orthorhombic AlOBr (aluminum oxybromide) (space group Pca21) by rev-vdW-DF2 => formation enthalpy -2.26 eV atom⁻¹
FeAlNbO6 (space group P1), element: Li by derived from the filling of voids (a learned potential's choice of filling) => interstitial lithium storage capacity 96 mAh/g
hexagonal ScNiSn (space group P63/mmc) by r2SCAN meta-GGA => D_calc 6.77 g/cm^3, signed distance to the hull of all other phases (positive above) 51 meV/atom, cohesive energy Ec 4.58 eV atom⁻¹, total density of states (TDOS) at EF 0.62 per eV per atom
cubic Ti3In (space group Pm-3m) by r2SCAN meta-GGA => elastic shear modulus 42 GPa, E-modulus 111 GPa
orthorhombic TlBaO2Br (space group Cmcm) by HSE06 hybrid DFT => calculated band gap 1.36 eV
fergusonite lutetium niobate (space group C2/c) by HSE06 hybrid DFT => calculated minimum direct band gap 5.41 eV, D_calc 7.73 g/cm^3, signed distance to the hull of all other phases (positive above) -91 meV/atom
tetragonal NaTl2Bi (space group P4/mmm) by DFT (PBEsol) => D_calc 9.45 g/cm^3, total density of states (TDOS) at EF 0.63 per eV per atom
orthorhombic LiCrSiO4 (space group Imma) by r2SCAN meta-GGA => largest local moment 2.39 μ_B, saturation magnetic polarisation Js 0.00 T, ferromagnetic stabilization energy relative to the lowest competing magnetic order -25 meV per magnetic atom
orthorhombic Cs2Ca2BrCl5 (space group Amm2) by r2SCAN+rVV10 => atomic volume 30.8 Å^3/atom
hexagonal MgRhB (space group P-62m) by DFT (PBE) => D_calc 6.30 g/cm^3, signed distance to the hull of all other phases (positive above) 113 meV/atom, cohesive energy Ec 4.82 eV atom⁻¹, total density of states (TDOS) at EF 0.32 per eV per atom
monoclinic CaThAs2S2 (space group Pm) by DFT (PBE) => net spin moment 0.00 μ_B/atom
cubic NaCa2Cd (space group Fm-3m) by r2SCAN meta-GGA => largest local moment 0.13 μ_B, saturation magnetic polarisation Js 0.06 T, magnitude of the spin polarization at the Fermi level 5 %, ferromagnetic stabilization energy relative to the lowest competing magnetic order 4 meV per magnetic atom
tetragonal K2AgPdCl6 (space group P4/mnc) by HSEsol => net spin moment 0.09 μ_B/atom
hexagonal CsV3Sb4As (space group P6/mmm) by r2SCAN meta-GGA => atomic volume 27.0 Å^3/atom
hexagonal MoMnP (space group P-62m) by r2SCAN meta-GGA => atomic volume 12.8 Å^3/atom
monoclinic NaLiGeS3 (space group P21) by r2SCAN+rVV10 => net spin moment 0.00 μ_B/atom
defect chalcopyrite zinc gallium selenide by r2SCAN+D3 => net spin moment 0.00 μ_B/atom
cubic Sc3Cu3Sb4 (space group I-43d) by G0W0 with the Wannier-Mott model (from r2SCAN) (remark: with the Wannier-Mott model standing in for that equation) => calculated G0W0+BSE optical gap 0.64 eV
β-diniobium nitride by r2SCAN+rVV10 => D_calc 8.26 g/cm^3, signed distance to the hull of all other phases (positive above) -151 meV/atom, cohesive energy Ec 7.22 eV atom⁻¹, total density of states (TDOS) at EF 0.37 per eV per atom; vs lab value: Nb2N (β, hexagonal close-packed, P63/mmc): density 8.32 g/cm³
AgLuAu2F6 (space group P-1) by r2SCAN meta-GGA => D_calc 6.72 g/cm^3, signed distance to the hull of all other phases (positive above) 201 meV/atom, cohesive energy Ec 4.08 eV atom⁻¹
tetragonal Zn2SnGeN4 (space group I-42m) by r2SCAN with spin-orbit coupling => spin splitting at the top of the valence band with the r2SCAN meta-GGA 0.000 meV, valence-band-edge Rashba constant calculated with r²SCAN 0.05 eV Å, r2SCAN spin splitting at the conduction band minimum 0.000 meV, Rashba coupling strength αR at the bottom of the conduction band in r2SCAN 0.02 eV Å, r2SCAN VBM valley splitting 0.000 meV
orthorhombic LiNi2O4 (space group Imma) by r2SCAN+U => calculated minimum direct band gap 0.85 eV
cubic Co2ZnSi (space group Fm-3m) by r2SCAN meta-GGA => formation enthalpy -0.24 eV atom⁻¹
tetragonal LaCoSb2 (space group P4/nmm) by DFT (PBE) => formation enthalpy -0.66 eV atom⁻¹
tetragonal HgTcF6 (space group P4/m) by r2SCAN meta-GGA => calculated band gap 1.38 eV
KSnF3 (space group Pnma), no spin by r2SCAN meta-GGA => D_calc 3.81 g/cm^3, cohesive energy Ec 3.90 eV atom⁻¹
rhombohedral Na3Mn2Sb3O12 (space group R3) by r2SCAN+U => D_calc 4.98 g/cm^3, signed distance to the hull of all other phases (positive above) 49 meV/atom
orthorhombic LiMg2AlO4 (space group Cmmm) by r2SCAN meta-GGA => formation enthalpy -2.96 eV atom⁻¹
orthorhombic NaPbF3 (space group Cmcm) by an optimally tuned hybrid (PBE-based, with a spin-orbit correction) => calculated lowest direct band gap minus fundamental band gap from the optimally tuned hybrid 0.02 eV
orthorhombic EuMgZn (space group Pnma) by DFT (PBE) => bulk elastic modulus 32 GPa
CaHgO2 (space group P63/mmc) by r2SCAN meta-GGA => atomic volume 17.3 Å^3/atom
monoclinic FeTiMoSe4 (space group Cm) by r2SCAN meta-GGA => D_calc 6.14 g/cm^3, signed distance to the hull of all other phases (positive above) 168 meV/atom, cohesive energy Ec 4.29 eV atom⁻¹, total density of states (TDOS) at EF 0.08 per eV per atom